DFT results

compound  space group  method  barium 5d density of states at the Fermi energy per eV per barium atom  rhodium 4d density of states at the Fermi energy per eV per rhodium atom  platinum 5d density of states at the Fermi energy per eV per platinum atom  gallium 4s density of states at the Fermi energy per eV per gallium atom  gallium 4p density of states at the Fermi energy per eV per gallium atom
BaRhPt2Ga4  R-3m  r2SCAN  0.48  0.71  0.44  0.10  0.41